DFT results

At the DD-PBE0 on HSE06 geometries level, Mg on Si's site next to vanadium (V, which isn't a vacancy) on Si's site in 4H-SiC (space group P63mc) (4H polytype, charge +1, spin 1, on the hexagonal site of Si and the quasi-cubic site of Si, about Cs symmetry, nucleus: V with 4 C at 1.82 to 1.97 Å, part of the defect, 3.82 Å from the atom with the most spin) (remark: not checked against measurements) shows a CQ(⁵¹V) of 2.37 MHz.